Calculations on the BiClF2 (001) surface (space group Cmcm) (7.2 Å thick layer) with GGA-PBEsol yield an ionisation energy of 7.88 eV.

Calculations on Ca3FeO (space group Pm-3m) with LDA (VWN) yield a total magnetic moment per atom of 0.49 Bohr magnetons per atom.

With SG4, we obtain for neutral antisite Zr on the Sn sublattice in AlSn2Zr5 (space group C2/c) (32-atom host supercell) a DOS within ~0.4 eV of EF of 0.989 states/eV per atom.

With r²SCAN, we obtain for the (110) surface of SnGe2Se2Te (space group Cmc21) (11.4 Å film) a specific surface energy of 0.08 J/m2.